YRu2O6 (space group P-31m) / r2SCAN / E_f -1.89 eV per atom
WLuN2 (space group Pnma) / r2SCAN+rVV10 / E_f -1.37 eV per atom
Sc2HCl2 (space group P-3m1) / r2SCAN / E_f -1.42 eV per atom
Zn7Mo (space group Fm-3m) / r2SCAN / E_f -0.01 eV per atom
Ga2Sr4O7 (space group P21/c) / r2SCAN / E_f -2.71 eV per atom
gamma-selenious anhydride / HSE06+D3 / E_f -0.65 eV per atom; vs measured: SeO2 (P42/mbc): formation enthalpy -230 kJ/mol (298 K)
Sc2SiTe (space group I41/amd) / HSE06 / E_f -1.01 eV per atom
CsCr2Te4 (space group P2/m) / r2SCAN / E_f -0.66 eV per atom